DFT results

Q: What does HSEsol give for the (110) surface of Mg5AgIn4 (space group P4/mmm) (4.6 Å film)?
A: The N(E) within ~0.2 eV of E$_{F}$ is 0.302 states/eV per atom.

Task: estimate the HSE06 hybrid DFT result for a thin (10$\bar{1}$0)-oriented layer of GaIrV (about 12 Å thick (on the ordered crystal's own axes)).
Answer: N(E) within ~0.2 eV of E$_{F}$ 0.501 states/eV per atom

Q: What does DFT (PBEsol) give for rhombohedral RuLiO$_{3}$ (11$\bar{2}$0) (space group R$\bar{3}$c, #167) (5.1 Å film)?
A: The N(E) within ~0.2 eV of E$_{F}$ is 0.626 states/eV per atom.

Task: estimate the DFT (PBEsol) result for a thin (10$\bar{1}$0)-oriented layer of ordered TaW$_{4.5}$Mo$_{0.5}$ (about 8 Å thick ({211} on the underlying cubic axes), with Nb for the outermost W) (remark: doubtful).
Answer: N(E) within ~0.2 eV of E$_{F}$ 0.825 states/eV per atom

Task: estimate the r2SCAN meta-GGA result for trigonal Ni$_{2}$Co$_{3}$Rh (space group P3m1, #156).
Answer: N(E) within ~0.2 eV of E$_{F}$ 0.882 states/eV per atom, spin polarization near the Fermi level -65.48 %, Hill-averaged shear modulus G$_{H}$ 96.97 GPa, Young's modulus (Voigt–Reuss–Hill average) 254.6 GPa, elastic constant C$_{11}$ 376.5 GPa and elastic constant C$_{12}$ 190.8 GPa

Task: estimate the HSE06 hybrid DFT result for a thin (110)-oriented layer of Pt$_{4}$Co$_{5}$ (about 11 Å thick ({100} on the underlying cubic axes), with Fe for the outermost Co).
Answer: N(E) within ~0.2 eV of E$_{F}$ 0.296 states/eV per atom, spin polarization near the Fermi level -21.06 % and maximum local spin moment 3.456 μ_B

Q: What does TM give for cubic Al$_{2}$Y$_{6}$N (space group Fm$\bar{3}$m, #225)?
A: The N(E) within ~0.2 eV of E$_{F}$ is 0.795 states/eV per atom.

Task: estimate the r2SCAN meta-GGA result for BaAu2InBi (space group I-4m2).
Answer: N(E) within ~0.2 eV of E$_{F}$ 0.479 states/eV per atom

Q: What does r2SCAN meta-GGA give for hexagonal Ru$_{3}$Ta (space group P6$_{3}$/mmc, #194)?
A: The N(E) within ~0.2 eV of E$_{F}$ is 1.135 states/eV per atom.

Q: What does DFT (PBEsol) give for the (110) surface of Co2Ni (space group I4/mmm) (3.4 Å film)?
A: The N(E) within ~0.2 eV of E$_{F}$ is 1.386 states/eV per atom, the spin polarization near the Fermi level is -74.40 % and the maximum local spin moment is 1.854 μ_B.

Task: estimate the EV93 result for monoclinic Co$_{7}$V$_{3}$ (100) (space group C2/m, #12) (18.6 Å film) (remark: doubtful: the cells may be in different spin or electronic states, so their differences needn't come from the stated change).
Answer: N(E) within ~0.2 eV of E$_{F}$ 1.006 states/eV per atom

Task: estimate the DFT (PBEsol) result for tetragonal AlZnCuPd (110) (space group P4mm, #99) (12.9 Å film) (remark: doubtful).
Answer: N(E) within ~0.2 eV of E$_{F}$ 0.313 states/eV per atom

Task: estimate the MGGAC result for tetragonal ScBaSi (100) (space group P4/nmm, #129) (11.9 Å film).
Answer: N(E) within ~0.2 eV of E$_{F}$ 0.994 states/eV per atom

Q: What does HSE06 hybrid DFT give for tetragonal AgAuMg$_{2}$Ba (100) (space group I4mm, #107) (6.7 Å film)?
A: The N(E) within ~0.2 eV of E$_{F}$ is 0.392 states/eV per atom.

Task: estimate the DFT (PBEsol) result for orthorhombic Al$_{3}$Ir (001) (space group Cmcm, #63) (8.4 Å film).
Answer: N(E) within ~0.2 eV of E$_{F}$ 0.421 states/eV per atom

Q: What does r²SCAN+SOC give for tetragonal BiY$_{4}$Te$_{3}$ (100) (space group I4/mmm, #139) (15.3 Å film)?
A: The N(E) within ~0.2 eV of E$_{F}$ is 0.454 states/eV per atom.